Calculated properties

Ca4NpN4 (No. 12) | hybrid DFT (HSE06) | calculated energy gap 1.1 eV
MnVO4 (No. 63) | hybrid DFT (HSE06) | calculated energy gap 1.7 eV
Sc4SiN3 (No. 194) | DFT (r2SCAN) | calculated energy gap 0.0 eV
NiIr2Pt (No. 99) | hybrid DFT (HSE06) | calculated energy gap 0.0 eV
Sr2La3CoFe4O15 (No. 160) | hybrid DFT (HSE06) | calculated energy gap 0.4 eV
KMn(CO3)F (No. 188) | GW (G₀W₀@r2SCAN) | calculated energy gap 6.0 eV
Mg2Ir3PtSi4 (No. 115) | DFT (r2SCAN) | calculated energy gap 0.0 eV
LiAl2PN4 (No. 121) | hybrid DFT (HSE06) | calculated energy gap 4.4 eV